RuAgLu2O6 [Pnnm]
functional: DFT (r2SCAN)
maximum local magnetic moment: 1.54 Bohr magnetons
μ0M: 0.00 T
magnetic energy difference ΔE = E_other − EFM (lowest-energy other order): -25 meV per magnetic atom